Computed values

| formula | space group | case | functional | result |
|---|---|---|---|---|
| tetragonal GaAl2CuLa | I4mm | +3% biaxial strain in the (001) plane, other dimensions held | PBEsol+D3(BJ) | density of electronic states g(E) within roughly 0.2 eV on either side of the Fermi level 0.296 states/eV per atom; strain energy 20.76 meV/atom; mean in-plane normal stress in the tension-positive convention 5.662 GPa |
| tetragonal Cd2ZnLa3 | P4/mmm | on the lattice of La3ZnIn2 | r2SCAN | density of electronic states g(E) within roughly 0.2 eV on either side of the Fermi level 1.067 states/eV per atom; direction-averaged Drude plasma frequency 3.457 eV; basal-plane Drude plasma energy ħω_p 3.415 eV; intraband plasma frequency ω_p (E ∥ c) 3.540 eV; ρ × λ (directional average) 16.61 10⁻¹⁶ Ω m²; product of resistivity and electron mean free path in the ab plane 16.43 10⁻¹⁶ Ω m² |
| cubic Ni4AgZr | F-43m | - | LDA | density of electronic states g(E) within roughly 0.2 eV on either side of the Fermi level 0.641 states/eV per atom |
| trigonal Ru3WN4 | P3m1 | on the lattice of WMo3N4 | HSE06 | density of electronic states g(E) within roughly 0.2 eV on either side of the Fermi level 0.288 states/eV per atom |